First-principles data

MgMnPt2 (P4/mmm); r²SCAN; color coordinate L* 79; CIELAB a* (+ red, − green) 0.00; CIELAB yellow-blue coordinate b* 5; chroma (C*_ab) 5